Computed values

PBEsol run on S solute at the Σ9 (114)[1-10] STGB in fcc Cu, 0.92 solute atoms per nm² (remark: the same calculation in r2SCAN missed its lab check; a lower structure may exist) finished: lowest segregation energy E_seg,min with respect to the most stable solute site in bulk Cu (negative if bound) = -0.49 eV